[HSE] Sr3BN3 in P4/mmm: calculated least direct gap = 1.34 eV